First-principles data

At the r²SCAN level, Mn3AlTe6 (space group Pm, monoclinic) shows a calculated bandgap energy of 0.00 eV.